When gaseous ZrF3Cl⁺ (doublet, cation of: chlorotrifluorozirconium) is calculated with ωB97X-D3(BJ), the zero-point energy is 0.188 eV, the lowest harmonic wavenumber is 46 cm-1 and the highest harmonic wavenumber is 751 cm-1.
We ran ωB97X-D3(BJ) on gaseous RhF2Cl (name: chlorodifluororhodium) and found that its zero-point energy is 0.143 eV.
We ran ωB97X-D3(BJ) on gaseous AlMe(OAc)⁺ (singlet, cation of: (acetato)(methyl)aluminium) and found that its zero-point energy is 2.409 eV.
We ran ωB97X-D3(BJ) on gaseous Hf(EtCp)(NMe2) (name: (dimethylamido)(ethylcyclopentadienyl)hafnium) and found that its zero-point energy is 6.053 eV.
We ran ωB97X-D3(BJ) on gaseous GeS2 (name: germanium disulfide) and found that its zero-point energy is 0.092 eV.
We ran ωB97X-D3(BJ) on gaseous MnBr(CO)4⁺ (sextet, cation of: bromotetracarbonylmanganese) and found that its zero-point energy is 0.770 eV.
We ran ωB97X-D3(BJ) on gaseous SeH(NHMe)⁺ (doublet, cation of: hydrido(methylamido)selenium) and found that its zero-point energy is 1.702 eV, its lowest harmonic wavenumber is 93 cm-1 and its highest harmonic wavenumber is 3587 cm-1.
When gaseous SiH(SiH3)2⁺ (singlet, cation of: hydridobis(silyl)silicon) is calculated with ωB97X-D3(BJ), the zero-point energy is 1.579 eV.